DFT results

## wurtzite ZnO (space group P63mc), In on Zn's site next to a vacancy of O, in its lowest form at each charge
HSE06 results
remark: the pair may not be bound; not checked against measurements
relaxation volume (charge +3, Fermi level at the valence band top): 26.1 Å³
relaxation volume (charge +3, Fermi level at the conduction band bottom): 33.9 Å³
slope of the formation energy with tensile biaxial strain in the (001) plane (charge +3, Fermi level at the valence band top): -353 meV/%
slope of the formation energy with tensile strain under uniaxial stress along [100] (charge +3, Fermi level at the valence band top): -99 meV/%

## Hf2Si (space group I4/mcm, #140), interstitial O atom paired with a missing Hf atom
r2SCAN results
relaxation volume (192-site supercell): 2.2 Å³
distance from the defect atom to the nearest Hf atom: 2.00 Å
distance from the O defect atom to the center of the vacant site: 1.75 Å

## cuprite (Cu2O), Cu-site Mg paired with Cu-site Na, charge-state-specific ground-state geometry
r2SCAN results
remark: not checked against measurements
relaxation volume (charge +1, Fermi level at the valence band top): -14.9 Å³
relaxation volume (charge +1, Fermi level at the conduction band bottom): -12.0 Å³
slope of the formation energy with tensile biaxial strain in the (001) plane (charge +1, Fermi level at the valence band top, minimum over orientations): 3 meV/%
slope of the formation energy with tensile biaxial strain in the (001) plane (charge +1, Fermi level at the valence band top, maximum over orientations): 83 meV/%
slope of the formation energy with tensile strain under uniaxial stress along [110] (charge +1, Fermi level at the valence band top, minimum over orientations): -8 meV/%
slope of the formation energy with tensile strain under uniaxial stress along [110] (charge +1, Fermi level at the valence band top, maximum over orientations): 25 meV/%

## low quartz (SiO2), Si-site As paired with O-site S, charge-state-specific ground-state geometry
DD-r2SCAN results
remark: not checked against measurements
relaxation volume (charge +1, Fermi level at the valence band top): 15.2 Å³
relaxation volume (charge +1, Fermi level at the conduction band bottom): 35.8 Å³
slope of the formation energy with tensile biaxial strain in the (001) plane (charge +1, Fermi level at the valence band top): -58 meV/%
slope of the formation energy with tensile strain under uniaxial stress along [100] (charge +1, Fermi level at the valence band top, minimum over orientations): -52 meV/%
slope of the formation energy with tensile strain under uniaxial stress along [100] (charge +1, Fermi level at the valence band top, maximum over orientations): 0 meV/%

## hexagonal La2O3 (space group P-3m1, #164), O-site S paired with a missing O atom, at the global minimum of its migration energy profile
r2SCAN results
remark: not checked against measurements
relaxation volume (charge +2, Fermi level at the valence band top): 22.3 Å³
relaxation volume (charge +2, Fermi level at the conduction band bottom): 22.9 Å³

## Ni (space group Fm-3m), Nb on Ni's site next to a vacancy of Ni, in the lowest form on its migration path
RPBE results
remark: this method missed its lab check
relaxation volume: 1.6 Å³

## ordered Hf0.5Zr0.5O2 (space group Pc, #7), O-site F paired with Hf-site La, atomically ordered alloy, global-minimum geometry for each charge state q
DD-r2SCAN results
remark: not checked against measurements
relaxation volume (charge -2, Fermi level at the valence band top): 18.3 Å³
relaxation volume (charge -2, Fermi level at the conduction band bottom): 14.0 Å³
slope of the formation energy with tensile biaxial strain in the (001) plane (charge -2, Fermi level at the valence band top): -247 meV/%
slope of the formation energy with tensile strain under uniaxial stress along [100] (charge -2, Fermi level at the valence band top): -42 meV/%

## cubic BAs, B-site Be paired with As-site C, charge-state-specific ground-state geometry
DD-r2SCAN results
remark: the pair may not be bound; not checked against measurements
relaxation volume (charge -2, Fermi level at the valence band top): -10.5 Å³
relaxation volume (charge -2, Fermi level at the conduction band bottom): -8.4 Å³
slope of the formation energy with tensile biaxial strain in the (001) plane (charge -2, Fermi level at the valence band top): 146 meV/%
slope of the formation energy with tensile strain under uniaxial stress along [110] (charge -2, Fermi level at the valence band top, minimum over orientations): 61 meV/%
slope of the formation energy with tensile strain under uniaxial stress along [110] (charge -2, Fermi level at the valence band top, maximum over orientations): 83 meV/%